Calculated properties

orthorhombic MgBa2Te3 [Pnma, orthorhombic] / r²SCAN+rVV10 / bulk elastic modulus: 33 GPa
In31Bi29O [Cm] / r²SCAN+rVV10 / bulk elastic modulus: 34 GPa